r²SCAN+rVV10 gives α-cesium antimony chloride (space group P3̄m1) a ρ of 3.55 g/cc, an energy above the convex hull of competing phases of -17 meV per atom and a cohesive energy per atom of 3.13 eV per atom.

As measured, MgAl2O4 (Fd-3m) has a cohesive energy of 6.101 eV per atom. As measured, MgAl2O4 (spinel, Fd-3m) has a density of 3.55 g/cm³. r2SCAN meta-GGA gives MgAl₂O₄ (magnesium aluminate) (space group R3̄m) a ρ of 3.26 g/cc and a cohesive energy per atom of 5.98 eV per atom.

r2SCAN meta-GGA gives RuCaSi (space group Pnma) a ρ of 5.27 g/cc, an energy above the convex hull of competing phases of 148 meV per atom, a cohesive energy per atom of 4.92 eV per atom and an electronic DOS g(E_F) of 0.51 per eV per atom.

r2SCAN meta-GGA gives ZnIr₂Ru (space group I4̄m2) a ρ of 16.55 g/cc, an energy above the convex hull of competing phases of 128 meV per atom, a cohesive energy per atom of 5.52 eV per atom and an electronic DOS g(E_F) of 0.78 per eV per atom.

r2SCAN meta-GGA gives OsLaGe₂ (space group P2₁/m) a ρ of 9.42 g/cc, an energy above the convex hull of competing phases of -6 meV per atom, a cohesive energy per atom of 5.54 eV per atom and an electronic DOS g(E_F) of 0.32 per eV per atom.

r2SCAN meta-GGA gives PdTlBi2 (space group P4/nmm) a ρ of 10.22 g/cc, a cohesive energy per atom of 2.72 eV per atom and an electronic DOS g(E_F) of 0.418 per eV per atom.

r2SCAN meta-GGA gives B2 MgTm (space group Pm3̄m) a ρ of 6.11 g/cc and an electronic DOS g(E_F) of 1.12 per eV per atom.

r2SCAN meta-GGA predicts that Rh₃Y₂Li (space group R3̄m) has a ρ of 7.89 g/cc, an energy above the convex hull of competing phases of 68 meV per atom, a cohesive energy per atom of 4.97 eV per atom and an electronic DOS g(E_F) of 0.62 per eV per atom.

r²SCAN+rVV10 gives HfNH (space group R3̄m) a ρ of 10.20 g/cc, an energy above the convex hull of competing phases of 81 meV per atom and a cohesive energy per atom of 5.90 eV per atom.

r2SCAN meta-GGA predicts that GaAcSi (space group P6̄m2) has a ρ of 7.35 g/cc, a cohesive energy per atom of 4.38 eV per atom and an electronic DOS g(E_F) of 0.267 per eV per atom.

r²SCAN+rVV10 predicts that CuBa₂O₂Cl (space group R3̄m) has a ρ of 4.56 g/cc, an energy above the convex hull of competing phases of -11 meV per atom and a cohesive energy per atom of 4.98 eV per atom.

r2SCAN meta-GGA predicts that Be₃As₂O₆ (space group I4̄3m) has a ρ of 3.78 g/cc, an energy above the convex hull of competing phases of 86 meV per atom and a cohesive energy per atom of 5.22 eV per atom.